## hexagonal ScHfPd6 (P63/mmc), neutral Sc(Pd) center (site 2 of 2), 32-atom cell, from the pure elements
r2SCAN+SOC results
remark: doubtful: it includes the strain energy of another functional's geometry
formation energy E_f: 0.6 eV

## orthorhombic ZrSi2C3 (Pmm2), neutral V(C) center (site 4 of 4), 48-atom cell, from the pure elements
AM05 results
remark: doubtful: it includes the strain energy of another functional's geometry
formation energy E_f: 3.1 eV

## trigonal Hf3Co2Ga4 (P3), neutral V(Co) center (next to 6 Ga and 3 Hf), 27-atom cell, from the pure elements
BEEF-vdW results
remark: doubtful: it includes the strain energy of another functional's geometry
formation energy E_f: 1.4 eV

## SrPtAl6 (P4/mmm), neutral Sr interstitial, 32-atom cell, from the pure elements
rVV10 results
remark: doubtful: it includes the strain energy of another functional's geometry
formation energy E_f: 2.8 eV

## CsPb2F5 (I4/mmm), neutral Pb vacancy, 32-atom cell, from the pure elements
DFT-PBEsol results
formation energy E_f: 3.8 eV

## Sr2Ir4InGe3 (P-4m2), neutral Ir vacancy (site 2 of 3), 30-atom cell, from the pure elements
DFT (r2SCAN) results
formation energy E_f: 1.4 eV

## BaYZn2Ge2 (P63/mmc), neutral Ba-on-Y antisite, 36-atom cell, from the pure elements
DFT-PBEsol results
formation energy E_f: 1.3 eV

## trigonal Zr3Se2Te4 (P-3m1), neutral V(Zr) center (next to 6 Se), 36-atom cell, from the pure elements
SG4 results
remark: doubtful: it includes the strain energy of another functional's geometry
formation energy E_f: 6.8 eV

## rhombohedral Ba3MgY3Se8 (R-3m), neutral V(Y) center, 30-atom cell, from the pure elements
r2SCAN+SOC results
remark: doubtful: it includes the strain energy of another functional's geometry
formation energy E_f: 5.2 eV

## monoclinic In6NPAs4 (Pm), neutral Cu(i) center, 24-atom cell, from the pure elements
SOGGA11 results
remark: doubtful: it includes the strain energy of another functional's geometry
formation energy E_f: 0.8 eV

## orthorhombic CaInAlS4 (Cmcm), neutral H(i) center, 28-atom cell, from the pure elements
DFT (LDA) results
remark: doubtful: it includes the strain energy of another functional's geometry
formation energy E_f: 0.5 eV

## orthorhombic BaMg5Ga2 (Immm), neutral V(Ba) center, 32-atom cell, from the pure elements
hybrid DFT (HSE06) results
remark: doubtful: it includes the strain energy of another functional's geometry
formation energy E_f: 3.1 eV

## In3Al5N7P (P3m1), neutral Al vacancy (site 5 of 5), 48-atom cell, from the pure elements
mBEEF results
remark: doubtful: it includes the strain energy of another functional's geometry
formation energy E_f: 0.7 eV

## triclinic Cd3B2O6 (P-1), neutral V(O) center (site 3 of 6), 44-atom cell, from the pure elements
MACE-MPA-0 (machine-learned potential) results
formation energy E_f: 4.3 eV

## trigonal Mg3Cd3STe5 (P3m1), neutral V(Cd) center (next to 3 S and 1 Te), 48-atom cell, from the pure elements
DFT-PBEsol results
remark: doubtful
formation energy E_f: 3.1 eV

## orthorhombic SrHf2N3 (Immm), neutral Hf(i) center, 30-atom cell, from the pure elements
OFR2 results
remark: doubtful: it includes the strain energy of another functional's geometry
formation energy E_f: 5.5 eV